crystal; system; functional; remark; absolute difference in defect energy between the two domains [eV]
substitutional Al on the Zr site with a paired O vacancy at the 180° domain boundary on the (100) plane in polar Pca2₁ ZrO2; with the tetragonal pattern reversed and the polar layers in register, charge +1, defect at (0, 0, 0) and (0.25, -0.25, -0.25) of the non-polar parent's cell, 3-fold O site, one defect per 51 Å² of wall; HSE06 on r2SCAN+rVV10 geometries; "not checked against measurements; the defect partly reverses its neighbours; the defect changes its form as the wall passes; uncorrected for its images' field, which can attract the wall"; 0.438